Calculated properties

compound & system & method & remark & ω_min of the optical phonons at Γ (36-atom cell, nonanalytic term excluded) [cm^-1] & highest zone-centre optical phonon frequency in the 36-atom cell without LO-TO splitting [cm^-1] \\
\hline
a (101) superlattice of rutile TiO2 and ZrO2 & 2 and 1 cation planes in turn, stress-free, space group P21/c & PBEsol & not checked against measurements; the rutile cell can't hold a distortion that may lower it & 58 & 787 \\